Crystal	Symmetry	Functional	Result
Rb₃Tb₃TeS₈	R-3m	r²SCAN+rVV10	formation energy from the elements -1.74 eV per atom
Li2Ti2Pt2GaAl	P-4m2	r²SCAN shifted to the HSE06 gap	calculated absorption onset relative to the band gap 0.40 eV; E_onset (direct absorption, α = 10/μm) 2.16 eV; α_direct at λ = 589 nm 1.7 per μm; ideal PCE at 0.5 μm absorber thickness (direct transitions only) 17.1 %
K₂LiRhCl₆	P-3m1	r²SCAN+rVV10	E(VB) − E(VB−1) 0.00 eV
Cr4Mn2Zn3C3	C2/c	r²SCAN	electric field gradient (EFG) V_zz at manganese nuclei 2.32 ×10²¹ V/m²; asymmetry parameter η of the Mn EFG tensor 0.61; Mn NQCC (absolute value) 18.5 MHz; frequency of the uppermost Mn NQR line 5.23 MHz
Y₂OSe₂	Ibam	r²SCAN	electron band mass 0.41 m0
Cu₂CdSiSeS₃	Cm	r²SCAN	electric field gradient (EFG) V_zz at silicon nuclei -0.35 ×10²¹ V/m²; asymmetry parameter η of the Si EFG tensor 0.85; electric field gradient (EFG) V_zz at selenium nuclei 22.1 ×10²¹ V/m²; asymmetry parameter η of the Se EFG tensor 0.38
Rb₂SeBr₄	I4/mmm	HSE	calculated minimum direct energy gap 2.91 eV; calculated E_g^SOC 2.83 eV
AgMgIrF₆	P-31c	r²SCAN	calculated direct band gap with SOC 2.22 eV
NdAuGe	P6₃mc	r²SCAN	mean atomic volume 22.7 Å³ per atom
Rh₅AgZn₆	Immm	r²SCAN	reflectivity at 450 nm 53 %; reflectivity at 550 nm 55 %; reflectivity at 633 nm 55 %; reflectivity at 650 nm 55 %
LaNiPdSbAs	P4/nmm	r²SCAN	average Bader volume of La 21.6 Å^3; average Bader volume of Ni 14.8 Å^3; average Bader volume of Pd 18.6 Å^3; average Bader volume of Sb 23.3 Å^3; average Bader volume of As 20.7 Å^3
barium vanadium trisulfide (BaVS₃)	Pnma	r²SCAN	magnetic moment at the V site 0.91 μ_B
Ni₅PtSn₂	I4/mmm	r²SCAN	Fermi-level density of states g(E_F) in the presence of SOC 0.46 per eV per atom
C₁₂H₁₄MoO₃Si	P-1	r²SCAN+rVV10	electron band mass 5.50 m0
LaCo₂Ge	P6₃/mmc	r²SCAN	number of 4s electrons per germanium atom in filled states 1.4; centroid of the occupied Ge 4s PDOS (E_F = 0) -9.74 eV; number of 4p electrons per germanium atom in filled states 3.3; centroid of the occupied Ge 4p PDOS (E_F = 0) -3.59 eV
SrLaCuO₄	I4mm	r²SCAN	Pugh's ratio B/G 1.86; longitudinal speed of sound 6.28 km/s; transverse speed of sound 3.51 km/s; Debye sound velocity v_D 3.91 km/s; T_Debye 494 K; minimum lattice thermal conductivity κ_min 1.3 W/m·K